Compound	Symmetry	Case	lab value	Functional	Remark	Result
α-Fe	-	(110) surface, 11.9 Å slab	Fe (bcc, Im-3m): mean surface energy = 2.1 J/m²	RPBE	doubtful: it includes the strain energy of another functional's geometry	surface energy 2.2 J/m²
BaSnS2	P21/c	(010) surface, 6.0 Å film	-	PBEsol	-	surface energy 0.2 J/m²
alpha-Ca	-	(110) surface, 17.4 Å slab	Ca (Fm-3m): work function = 2.9 eV (approximate)	PBEsol	-	work function 2.9 eV
SnMn3	P6_3/mmc	(0001) surface, 4.2 Å slab	-	PBEsol	-	mean distance to the nearest neighbour 2.542 Å; distance between the film's outermost nuclei 2.991 Å; shortest distance between two atoms 2.475 Å
As2Se3	-	sheet	-	PBE	-	mean distance to the nearest neighbour 2.422 Å; height between the outermost atoms 2.893 Å; lattice constant b 12.06 Å; mean distance from Se to its 2 nearest neighbours 2.444 Å
Ga2InP2As	Cm	-	-	SevenNet-l3i5 (machine-learned potential)	without LO-TO splitting	highest zone-center phonon 330 cm⁻¹
NbTaN	P31m	-	-	PBEsol	-	formation energy -1.1 eV per atom
ordered Hf0.5Zr1.5CN	C2	-	-	PBE	-	density of states within about 0.4 eV of the Fermi level 0.241 states/eV per atom; energy of mixing from HfZr3N4 and HfZr3C4 in the I4/mmm structure -57.57 meV/atom